DFT results

Within r2SCAN meta-GGA, YRh(BO3)2 [#148] is found to have a mean linear thermal expansion coefficient at 300 K within the full quasi-harmonic approximation (r2SCAN) of 3.3 ×10⁻⁶ K⁻¹ and a r²SCAN fraction of the positive part of CTE(300 K) compensated by modes with γi < 0 of 12 %.
Within r2SCAN meta-GGA, SrAgAl4Si2 [#166] is found to have a density of 3.55 g/cc, a decomposition energy ΔEd (compound minus competing phases) of 11 meV per atom, a cohesive energy (E_coh) of 3.77 eV/atom and a total density of states (TDOS) at EF of 0.17 per eV per atom.
Within HSE06 with spin-orbit coupling, GaI [Cmcm] is found to have a theoretical band-gap energy of 1.99 eV.
In4GeTe5 [#87] was studied in r²SCAN+rVV10, from the optical spectrum, where its plasma frequency of the conduction electrons equals 4.55 eV.